DFT results

When the initial uptake of MoCl5 after the inhibitor 3-hexyne (100 Pa; a full layer wherever it stays) on bare Cu(111) versus amorphous SiO2 with 4.1 OH per nm² (precursor at 10 Pa) is calculated with transition-state theory on r²SCAN+rVV10 (no better than guessing on published processes) (remark: this method missed its lab check on sticking probabilities; first steps on ideal surfaces, not a film's selectivity; one patch of a glass that a learned potential made; the slab has a lower form; this approach missed its lab check on selectivity; uptake on Cu(111) is rough; uptake on SiO2 may be too low), the log10 of the uptake selectivity for Cu(111) over SiO2 (ratio of rates) at 250 °C is 1.0.